{"compound": "Sc₄ZrIn₃", "space_group": "I4/mmm, tetragonal", "method": "r2SCAN", "electrons per atom (filled shells, In 5p)": 2.6, "band centre from the Fermi level (filled shells, In 5p) [eV]": -2.34}
{"compound": "CsCeHgTe₃", "space_group": "Cmcm, orthorhombic", "method": "r2SCAN+rVV10", "electrons per atom (filled shells, Cs 5p)": 6.0, "band centre from the valence band top (filled shells, Cs 5p) [eV]": -8.97, "electrons per atom (filled shells, Ce 5d)": 1.8, "electrons per atom (filled shells, Ce 4f)": 1.3, "band centre from the valence band top (filled shells, Ce 4f) [eV]": -0.18, "electrons per atom (filled shells, Hg 5d)": 9.9}